First-principles data

Task: estimate the GGA-PBE result for tungsten manganese carbide (W₂MnC₂) (P4/mbm, #127).
Answer: volume 10.4 Å³ per atom